Calculated properties

SiO₂ on (112̄0)-oriented SiC (4H polytype), O atom (bonded to 2 Si at 1.56 to 1.65 Å with an angle of 172°; 4.4 Å from the defect's centre; 4.6 Å into the amorphous SiO2 from the interface) at an O vacancy (charge -2; 2.0 Å into the amorphous SiO2 from the interface) in a stack by r2SCAN ΔSCF on HSE06 geometries (remark: atoms' shifts narrowly missed their lab check; one small model of the interface; its carriers may lie in a trap of the stack's own; the defect has rebonded away from its first site; not converged with the cell's size) -> O 1s core-level shift relative to the same atom in the defect-free structure -1.95 eV
amorphous In-Ga-O with In:Ga = 1:1, O atom (of those within 4 Å) whose 1s level changes most at an O vacancy holding one H (charge +1) by r2SCAN ΔSCF (remark: not checked against measurements; a learned potential made the glass; without the cell's charged background, about 0.2 eV higher per unit of positive charge; some sites aren't minima in HSE06; some sites include a lasting rearrangement of the glass) -> O 1s ⟨ΔE_b⟩ over 24 sites (zero at the mean O binding energy of the film without defects) 0.22 eV, O 1s core-level shift (CLS) from the mean O 1s BE of the defect-free film, minimum across 24 sites -0.56 eV, O 1s chemical shift with respect to the average O 1s binding energy in the defect-free film, highest of 24 sites 1.30 eV, avg. ΔBE(O 1s) (4 sites bonded to 3 Ga, vs. mean O BE of the defect-free film) 0.57 eV, mean O 1s binding-energy shift of the 5 sites coordinated by 2 In and 1 Ga, referenced to the mean for O in the defect-free film 0.17 eV, mean O 1s binding-energy shift of the 4 sites coordinated by 2 In and 2 Ga, referenced to the mean for O in the defect-free film 0.23 eV
amorphous In-Ga-Zn oxide (In:Ga:Zn = 1:1:2), hydroxyl's O at interstitial H (charge -1; with two electrons trapped on metals) by HSE06 ΔSCF on r2SCAN geometries (remark: a learned potential made the glass; without the cell's charged background, about 0.2 eV higher per unit of positive charge; most sites may ionize in a larger cell; some sites aren't minima in HSE06; most sites include a lasting rearrangement of the glass; most sites are probably less stable than at charge +1) -> mean O 1s binding-energy shift of the 12 sites coordinated by 1 In and 2 Zn, referenced to the mean for O in the defect-free film 0.91 eV, avg. ΔBE(O 1s) (4 sites bonded to 3 Zn, vs. mean O BE of the defect-free film) 0.81 eV
pristine (101) facet of anatase TiO₂, O atom (bonded to C) of intact adsorbed CO, adsorbed at an areal density of 0.86/nm² by HSE06 ΔSCF on r2SCAN+rVV10 geometries (remark: not checked against measurements; less sure, as electrons probably drifted into a level that the hole pulls down) -> O 1s XPS chemical shift referenced to the O atom bonded to C in the free CO molecule -1.07 eV
Al₂O₃/Si(001), O atom (bonded to 3 Al at 1.83 to 1.85 Å; 2.3 Å from the defect's centre; 2.7 Å into the amorphous Al2O3 from the interface) at an O vacancy (charge 0; 2.8 Å into the amorphous Al2O3 from the interface) in a stack by r2SCAN ΔSCF on HSE06 geometries (remark: atoms' shifts narrowly missed their lab check; one small model of the interface) -> O 1s chemical shift from the average binding energy in the bulk-like region of the amorphous Al₂O₃ in the absence of the defect -0.20 eV
amorphous Al2O3 on amorphous InGaZnO4, O atom (bonded to 1 S at 1.71 Å, 1 Al at 1.84 Å and 1 In at 2.15 Å; bonded to the added S; at the interface) at an O vacancy with added S (charge +2; 0.7 Å into the amorphous InGaZnO4 from the interface) in a stack by r2SCAN ΔSCF on HSE06 geometries (remark: atoms' shifts narrowly missed their lab check; one small model of the interface; includes a wider rearrangement of the stack; atoms move off their sites) -> O 1s core-level shift relative to the same atom in the defect-free structure 2.37 eV
HfO₂ on Al₂O₃ (both amorphous), O atom (bonded to 4 Al at 1.81 to 2.04 Å; 4.4 Å from the defect's centre; 4.1 Å into the amorphous Al2O3 from the interface) at an O vacancy (charge +2; 3.1 Å into the amorphous Al2O3 from the interface) in a stack by r2SCAN ΔSCF on HSE06 geometries (remark: atoms' shifts narrowly missed their lab check; one small model of the interface; atoms move off their sites; the defect has rebonded away from its first site) -> O 1s core-level shift relative to the same atom in the defect-free structure 1.32 eV
bare, unpassivated (110) GaAs, O atom (bonded to C) of intact adsorbed CO, adsorbed at an areal density of 0.74/nm² by r2SCAN ΔSCF on r2SCAN+rVV10 geometries (remark: not checked against measurements; less sure, as electrons probably drifted into a level that the hole pulls down) -> O 1s XPS chemical shift referenced to the O atom bonded to C in the free CO molecule -3.37 eV, final-state contribution to the O 1s core-level shift relative to O bonded to C in gas-phase CO -4.47 eV
clean α-Al₂O₃(0001), O atom (in Cl2OW; bonded to W) of reacted WOCl4 (split into Cl2OW (on Al and O) and 2 × Cl (on Al)), adsorbed at an areal density of 0.73/nm² by HSE06 ΔSCF on r2SCAN+rVV10 geometries (remark: not checked against measurements; other products may be lower; less sure, as electrons probably drifted into a level that the hole pulls down) -> O 1s XPS chemical shift referenced to the O atom bonded to W in the free WOCl₄ molecule -2.14 eV
amorphous In-Ga-Zn oxide (In:Ga:Zn = 2:1:3), O atom (neighbours Ga at 1.88 Å (which has 4 O), Zn at 2.00 Å (4 O), In at 2.14 Å (5 O), In at 2.38 Å (6 O)), defect-free, quenched sample 7 by r2SCAN ΔSCF (remark: not checked against measurements; a learned potential made the glass) -> ΔE_B(O 1s) with respect to the pristine-film O average 0.29 eV
alpha-quartz silicon(IV) oxide in P3₂21, vacancy–hafnium complex (Va_O–Hf_Si), charge +2, atom: O with 3 Si at 1.77 to 1.84 Å, 1.8 Å from the defect by PBEsol ΔSCF on r2SCAN geometries (remark: such values missed their lab check; an unsure alignment) -> O 1s core-level binding energy shift from the defect-free crystal 3.31 eV
zircon-type ZrSiO₄, hydrogen–phosphorus complex (Hᵢ–P_Si), charge 0, atom: O with 1 P at 1.63 Å and 2 Zr at 2.13 to 2.19 Å, 1.6 Å from the defect by r2SCAN ΔSCF (remark: such values missed their lab check) -> O 1s core-level binding energy shift from the defect-free crystal 0.13 eV, initial-state component of the oxygen 1s XPS chemical shift, referenced to the defect-free host 0.35 eV, final-state contribution to the O 1s core-level shift relative to the perfect crystal -0.22 eV
amorphous 4:1:1 indium-gallium-zinc oxide, O atom (neighbours In at 2.10 Å (which has 4 O), In at 2.11 Å (5 O), In at 2.11 Å (5 O); 2.68 Å from the defect) at an O vacancy holding one H (charge -1; as H on metal; the missing O was bonded to 4 In; nearest metals In at 1.8 Å, In at 2.1 Å, In at 2.5 Å, In at 2.5 Å and Ga at 3.4 Å) by HSE06 ΔSCF on r2SCAN geometries (remark: not checked against measurements; a learned potential made the glass; it may ionize in a larger cell; metals trap two of the electrons, and in HSE06 such forms are almost never as stable as charge +1; without the cell's charged background, about 0.2 eV higher per unit of positive charge) -> ΔE_B(O 1s) with respect to the pristine-film O average -0.39 eV
amorphous 1:1:4 indium-gallium-zinc oxide, O atom (of a hydroxyl; neighbours Zn at 2.05 Å (which has 4 O), Zn at 2.12 Å (5 O), Zn at 2.13 Å (5 O); H at 0.965 Å; 0.97 Å from the defect) at interstitial H (charge -1; as a hydroxyl; nearest metals Zn at 2.5 Å, Zn at 2.5 Å, In at 2.7 Å, Zn at 2.7 Å and Zn at 2.8 Å) by r2SCAN ΔSCF (remark: a learned potential made the glass; metals trap two of the electrons, and in HSE06 such forms are almost never as stable as charge +1; includes a lasting rearrangement of the glass; without the cell's charged background, about 0.2 eV higher per unit of positive charge) -> ΔE_B(O 1s) with respect to the pristine-film O average 1.13 eV
monoclinic HfO2 in P21/c, Sc on Hf's site next to interstitial H, charge 0, atom: O with 1 H at 0.99 Å, 2 Hf at 2.16 to 2.24 Å and 1 Sc at 2.19 Å, 1.0 Å from the defect by PBEsol ΔSCF on r2SCAN geometries (remark: such values missed their lab check) -> O 1s BE shift referenced to the same crystallographic site in the pristine host 1.75 eV, O 1s core-level shift with respect to the site-averaged pristine bulk value 1.51 eV
amorphous In-Zn-O with In:Zn = 5:1, O atom (neighbours Zn at 1.98 Å (which has 4 O), In at 2.22 Å (5 O), In at 2.27 Å (6 O), In at 2.29 Å (5 O); 2.83 Å from the defect) at interstitial H (charge -1; as H on metal; nearest metals In at 1.7 Å, In at 2.5 Å, In at 3.1 Å, In at 3.3 Å and In at 3.4 Å) by HSE06 ΔSCF on r2SCAN geometries (remark: not checked against measurements; a learned potential made the glass; usually not the lowest form at this charge; includes a lasting rearrangement of the glass; without the cell's charged background, about 0.2 eV higher per unit of positive charge) -> ΔE_B(O 1s) with respect to the pristine-film O average -0.01 eV